1. N at the Rh(111)/TiN(001) coincidence interface, most stable interstitial site, one solute atom per 1.00 nm², matched at 16:11 surface cells, rotated by 4.3°, TiN strained by 2.4% and -0.8%: r2SCAN meta-GGA (remark: not checked against measurements; an idealized interface, with no sites tried inside the TiN) segregation energy relative to an interstitial site in bulk Rh (negative = favorable segregation) -1.18 eV